Simulation summary

Te₈S [#5], temperature: 900, bands: hse06, carriers: electrons, doping: 19; strained cells' stresses (r2SCAN+rVV10); longitudinal modulus used as AMSET input: 42 GPa
VCu₂CsTe₄ [#5], temperature: 600, bands: hse06, carriers: holes, doping: 19; strained cells' stresses (r2SCAN+rVV10); longitudinal modulus used as AMSET input: 38 GPa
ordered Mg₀.₅Cd₀.₅Te₂ [#148], temperature: 900, bands: hse06, carriers: electrons, doping: 19; strained cells' stresses (r2SCAN+rVV10); longitudinal modulus used as AMSET input: 74 GPa
YTlTe₂ [#166], temperature: 600, bands: hse06, carriers: holes, doping: 19; strained cells' stresses (r2SCAN+rVV10); longitudinal modulus used as AMSET input: 65 GPa
Ga₂GeTe [#122], temperature: 300, carriers: holes, doping: 19; strained cells' stresses (r2SCAN+rVV10); longitudinal modulus used as AMSET input: 101 GPa
chalcopyrite MgSnAs2 [I-42d], temperature: 600, bands: hse06, carriers: electrons, doping: 19; strained cells' stresses (r2SCAN+rVV10); longitudinal modulus used as AMSET input: 88 GPa
Hg3ZnS4 [P3121]; strained cells' stresses (r2SCAN+rVV10); longitudinal modulus used as AMSET input: 66 GPa
GaGeO₂N [#12], temperature: 300, bands: hse06, carriers: electrons, doping: 19; strained cells' stresses (r2SCAN); longitudinal modulus used as AMSET input: 330 GPa